## AlB2-type HfB2 in P6/mmm
LDA results
remark: doubtful: it includes the strain energy of another functional's geometry
formation energy: -1.18 eV/atom
measured: formation enthalpy -80 kcal/mol, or -1.16 eV/atom (298 K)

## NbTiGeSi₃ in C2, #5, (100) surface plane, 4.2 Å slab
r2SCAN results
surface energy: 1.54 J/m2

## La3InC in Pm-3m, neutral In vacancy, 40-atom cell
revPBE results
density of states within about 0.4 eV of the Fermi level: 0.782 states/eV per atom

## W₃MoSe₈ (tungsten molybdenum selenide) in P6̄m2, #187, neutral missing W atom (v_W) (site 1 of 2), simulation box of 36 atoms
RPBE results
remark: doubtful
net spin moment of the cell: 0.463 μB
largest spin moment on one atom: 0.034 μB